Simulation summary

We ran r²SCAN+rVV10 with HSE06 band edges on the LaLuO₃(100) [Pnma]/AgCl(100) [Fm3̄m] interface and found that its valence-band offset (LaLuO₃ minus AgCl) is -0.00868 eV and its conduction-band offset (LaLuO₃ minus AgCl) is 4.19 eV.
When the Ba₃Nb₂O₈(011̄2) [R3̄m]/BaTiO₃(100) [P4mm] interface is calculated with r²SCAN+rVV10 with HSE06 band edges, the valence-band offset (Ba₃Nb₂O₈ minus BaTiO₃) is -0.629 eV and the conduction-band offset (Ba₃Nb₂O₈ minus BaTiO₃) is 2.28 eV.
When the SrIn₂O₄(100) [Pnma]/GaSe(0001) [P6₃/mmc] interface is calculated with r²SCAN+rVV10 with HSE06 band edges, the valence-band offset (SrIn₂O₄ minus GaSe) is 0.0136 eV and the conduction-band offset (SrIn₂O₄ minus GaSe) is 1.71 eV.
We ran r²SCAN+rVV10 with HSE06 band edges on the SiC₂N₄(100) [Pn3̄m]/BeS(100) [F4̄3m] interface, coincidence cell 2 and found that its valence-band offset (SiC₂N₄ minus BeS) is -0.00169 eV and its conduction-band offset (SiC₂N₄ minus BeS) is 1.48 eV.